DFT results

BaSn3Ge [Cm] by r2SCAN meta-GGA => bare intraband plasma frequency ħω_p 4.27 eV, minimum unscreened ħω_p over polarizations 2.82 eV, lowest plasmon energy 11.61 eV, plasmonic figure of merit −ε′/ε″ at 633 nm 0.24, solar-weighted absorptance of an optically thick sample 36 %, luminous transmittance T_lum for a 10 nm thin film 21 %
LaCu3 [Pmmn] by r2SCAN meta-GGA => bare intraband plasma frequency ħω_p 3.61 eV, minimum unscreened ħω_p over polarizations 2.31 eV, lowest plasmon energy 11.01 eV, plasmonic figure of merit −ε′/ε″ at 633 nm 0.79, solar-weighted absorptance of an optically thick sample 35 %, luminous transmittance T_lum for a 10 nm thin film 36 %